Computed values

Calculations on a-SiO$_2$–Al$_2$O$_3$–B$_2$O$_3$ (82.4 mol% SiO$_2$, 10.6 mol% Al$_2$O$_3$, 7.1 mol% B$_2$O$_3$) with r²SCAN with HSE06's shift (remark: a learned potential made the glass) yield a calculated optical band gap E$_g$ from the Tauc plot of 7.22 eV and a refractive index (633 nm) of 1.468. Calculations on a-Ge$_{50}$Se$_{30}$Sb$_{20}$ with r²SCAN with HSE06's shift (remark: a learned potential made the glass; this method failed a lab check: Tauc gap, between like materials) yield a calculated optical band gap E$_g$ from the Tauc plot of 0.413 eV.